Simulation summary

Calculations on monoclinic CN5NbW5 (Pm, #6) with DFT (PBEsol) yield a formation energy from the elements of -0.5 eV/atom.
With HSE06 hybrid DFT, we obtain for monoclinic AgPd4Sn (C2/m, #12) a computed VBM–CBM gap of 0.0 eV.
Calculations on a 2D sheet of monoclinic AgCrP2S6 (P2/c, #13) (1 monolayer) with HSE03 (remark: not the ground state) yield a maximum local spin moment of 2.978 Bohr magnetons.
Calculations on a neutral titanium vacancy in trigonal F6TiZn (P-31c, #163) (48-atom simulation cell) with DFT (PBEsol) yield a total magnetization of the cell of 4 Bohr magnetons and a maximum local spin moment of 0.880 Bohr magnetons.